crystal	system	functional	remark	work function shift relative to the uncoated surface [eV]
clean Al(111)	ordered monolayer of the phosphonic acid C11H25O3P (R-PO(OH)2 → RPO3H* + ½ H2, R = undecyl), molecular coverage 3.63 nm⁻², 1 per periodic cell	BEEF-vdW on rev-vdW-DF2 geometries	this kind of calculation missed its lab check; such changes were mostly too negative; a thicker slab binds a little more weakly	-1.48
clean Ni(111)	ordered monolayer of the carboxylic acid C7HF5O2 (R-COOH → RCOO* + ½ H2, R = pentafluorophenyl), molecular coverage 3.85 nm⁻², 2 per periodic cell	BEEF-vdW on rev-vdW-DF2 geometries	this kind of calculation missed its lab check; such changes were mostly too negative	0.29